Computed values

formula  case  theory  remark  thermochemical threshold energy at 0 K [eV]
gas-phase dissociative ionization e⁻ + Si(OMe)3(acac) → Si(OMe)2(acac)⁺ + OCH3 + 2 e⁻  acac: acetylacetonato  B2GP-PLYP-D3(BJ)//ωB97X-D3(BJ)  not checked against measurements  8.49
gas-phase DEA channel Sb(NCO)$_3$ + e⁻ → Sb(NCO)$_2$⁻ + NCO  -  PBE0-D3(BJ)//ωB97X-D3(BJ)  not checked against measurements  1.34
gas-phase dissociative ionization e⁻ + YEt2(OH) → YEt2 + OH⁺ + 2 e⁻  -  B2GP-PLYP-D3(BJ)//ωB97X-D3(BJ)  not checked against measurements  18.50
gas-phase ion-pair formation e⁻ + AcOtBu → tBu⁺ + OAc⁻ + e⁻  parent molecule: tert-butyl acetate  CCSD(T)//ωB97X-D3(BJ)  not checked against measurements  7.39